Simulation summary

PBE run on SrAu2In (Cmcm) finished: total magnetic moment per atom = 0.00 μ_B/atom
r2SCAN run on K5RbS3 (Imm2) finished: total magnetic moment per atom = 0.00 μ_B/atom